[r2SCAN+rVV10] Th₃SbAs₃ (No. 161): volumetric mass density = 9.45 g cm⁻³, decomposition energy (negative if stable) = 22 meV per atom, cohesive energy per atom = 5.83 eV atom⁻¹
[r2SCAN+rVV10] WCu₄Se₅ (No. 143): volumetric mass density = 7.13 g cm⁻³, decomposition energy (negative if stable) = 46 meV per atom, cohesive energy per atom = 4.11 eV atom⁻¹, N(E_F) = 0.43 per eV per atom